First-principles data

When the reaction O-H* + Hf(MeCp)2Me(OMe) → O-Hf(MeCp)2(OMe)* + CH4 (Hf(MeCp)2Me(OMe) = methoxo(methyl)bis(methylcyclopentadienyl)hafnium) on amorphous SiO2 with 4.1 OH per nm² (1.45 nm² cell) is calculated with HSE06-D3(BJ)//r2SCAN+rVV10 (remark: not checked against measurements; one patch of a glass that a learned potential made; the reference surface relaxed to a lower form; the slab has a lower form), the ΔEr for non-interacting reactants going to non-interacting products is -2.94 eV.
We ran r2SCAN on w-GaN:B with B at 25% of cation sites (zero pressure, single Ga36B12N48 SQS realization, lowest switching path found with all atoms free to move independently, 48 f.u.) (remark: not checked against measurements) and found that its ferroelectric switching barrier is 81.8 meV per formula unit.
When a single Mo adatom at a B step (with a triangular microfacet) of Ir(111) is calculated with transition-state theory on PBEsol with r2SCAN+rVV10's prefactor (remark: the same calculation in r2SCAN+rVV10 missed its lab check on barriers), the per-path rate constant for hopping along the foot of the step at 25 °C is 0.0065 s⁻¹, the per-path rate constant for hopping along the foot of the step at 100 °C is 5.1 s⁻¹, the per-path rate constant for hopping along the foot of the step at 250 °C is 10000 s⁻¹ and the per-path rate constant for hopping along the foot of the step at 400 °C is 680000 s⁻¹.
We ran rev-vdW-DF2 on N adatom on clean TiN(100) (surface coverage 0.86 /nm²) (remark: the same calculation in r2SCAN+rVV10 missed its lab check; a bond of the surface opens) and found that its adsorption energy, negative when adsorption is favourable is -4.15 eV and its E(adsorbate/surface) − E(surface) − ½E(N2) is 1.01 eV.
When silicon nitride Si-N hydrolysis (aqueous, H2PO4⁻-assisted, cluster model Si(NH2)2F-NHSiH3) (associative pathway, 3 additional explicit waters, etchant concentration 1 mol/L) is calculated with r2SCAN-D4/SMD//B3LYP-D4 (remark: this method missed its lab check; the change with temperature is unreliable; ωB97M-V's Si-N barriers are far below those from measured etch rates), the per-bond log10 TST rate (rate in s⁻¹) for 1 M etchant at T = 80 °C is 6.4 and the per-bond log10 TST rate (rate in s⁻¹) for 1 M etchant at T = 160 °C is 5.8.
When the first transition state in the aqueous cleavage of the Si-F bond of Si(OSiH3)3-F (a cluster model of fluorinated SiO2) by acid hydrolysis with H3O⁺ (3 further explicit waters, etchant at 1 mol/L, associative path; at this point: Si-O forms) is calculated with ωB97M-V/SMD//B3LYP-D4, the Wiberg bond order between the central Si and the leaving F is 0.56, the intrinsic atomic orbital (IAO) charge on the Si center is 1.95 e, the IAO-derived partial atomic charge on the F being displaced is -0.60 e and the Wiberg bond index of the forming Si–O bond is 0.19.
When the Σ5 (001) twist grain boundary in C11b WSi2 is calculated with RPBE (remark: not checked against measurements; a lower structure may exist), the GB energy is 2.109 J/m2.
We ran HSE06+rVV10 on r2SCAN+rVV10 geometries on isolated Pd atom on suspended pristine graphene (remark: not checked against measurements) and found that its permeation barrier across the sheet, referenced to the landing site is 11.33 eV.
We ran optB88-vdW//rev-vdW-DF2 on the reaction Rh(acac)(cod)* → Rh(cod)* + acac* on Rh(111) precovered with 0.6 acac per nm² (1.57 nm² cell, acac: acetylacetonate, cod: 1,5-cyclooctadiene) (remark: the same calculation in rev-vdW-DF2 missed its lab check on clean surfaces' barriers; DFT didn't follow the whole path; the clean surface's value is doubtful) and found that its transition-state destabilization relative to the clean surface, both energies referenced to the gas (positive = less stable) is -0.04 eV.
We ran r2SCAN + Landauer transport on the asymmetrical [110] tilt boundary (-2 2 7)∥(-5 5 3) (45.0° misorientation) in NiAl with the CsCl structure (remark: this method missed its lab check on pure metals' clean boundaries) and found that its area-normalized resistance is 0.861 fΩ m², its 1 − T̄ for electrons incident from the (-2 2 7) grain (T̄ = mean transmission probability) is 45.6 %, its 1 − T̄ for electrons incident from the (-5 5 3) grain (T̄ = mean transmission probability) is 48.7 % and its ballistic Landauer conductance per unit area is 0.5476 ×10¹⁵ S/m².
We ran RPBE//r2SCAN+rVV10 on the reaction O-H* + (O)2AlMe* → (O)3Al* + CH4 (later ligand exchange; following O-H* + AlMe3 → O-AlMe2* + CH4 and then O-H* + O-AlMe2* → (O)2AlMe* + CH4; the grafted Al is bonded to one Al, two O and one OH of the surface) on OH-terminated α-Al2O3(0001) with a bridging-OH coverage of 15.3 per nm² (lateral cell area of 1.37 nm²) (remark: r2SCAN+rVV10 missed its lab check on barriers) and found that its energy barrier is 2.22 eV.
We ran r2SCAN ΔSCF on r2SCAN+rVV10 geometries on a surface O atom (bonded to H and 2 Ti; level with the adsorbate-free surface's top heavy atom) beside reacted hexafluoroacetylacetone (enol) (split into C5HF6O2 (on Ti) and H (on O)) on clean anatase TiO2(101) (at a coverage of 0.86/nm²) (remark: its lab check passed, but had no case like this; other products may be lower) and found that its EB(O 1s) (adsorbate-free surface E_vac = 0, calibrated to one experimental line) is 537.35 eV, its binding energy offset of the oxygen 1s photoemission peak from the substrate's own peak is 1.76 eV, its initial-state contribution to the O 1s core-level shift relative to the substrate peak is 0.53 eV and its final-state (screening) contribution to the O 1s binding energy shift from the substrate line is 1.23 eV.
We ran optB88-vdW//rev-vdW-DF2 on the reaction Si2H6* → 2 SiH3* on Si-terminated hexagonal MoSi2(10-11) (remark: the same calculation in rev-vdW-DF2 missed its lab check; the saddle is mainly another motion than the bond's breaking) and found that its activation barrier relative to the adsorbed reactant is 0.94 eV and its apparent activation energy relative to the gas-phase reactant is 0.47 eV.
We ran r2SCAN+rVV10 on a slab model of the monoclinic ZrO2 (-111) surface (P21/c, free-standing, 5 cation layers) (bare slab subjected to a biaxial strain of -3%) (remark: not checked against measurements; the k-mesh can miss a band edge) and found that its energy from the valence band maximum to the vacuum level (average of both surfaces) is 7.15 eV, its electron affinity χ (two-surface average) is 3.04 eV and its computed band gap Eg (counting any surface states) is 4.11 eV.
When bis(ethylcyclopentadienyl)ruthenium adsorbed on β-Si3N4(0001) with 6.0 × 10¹⁴ cm⁻² OH and 6.0 × 10¹⁴ cm⁻² NH (A = 1.50 nm², P = 10 Pa) is calculated with transition-state theory on ωB97M-V//r2SCAN+rVV10 (remark: not checked against measurements; the slab has a lower form), the log10 of the equilibrium fractional coverage by the intact molecule at 250 °C, ignoring reactions is -5.4.
When the gas-phase oxygen atom transfer reaction Ni(CO)3 + N2O → NiO(CO)3 + N2 is calculated with CCSD(T)//ωB97X-D3(BJ) (remark: the same calculation in ωB97M-V missed its lab check on activation energies; a far lower saddle may exist; its basis overbinds saddles with such heavy atoms, so the barrier is probably too low), the 298 K activation enthalpy for the triplet channel measured from the separated-reactant asymptote is 230.4 kJ/mol.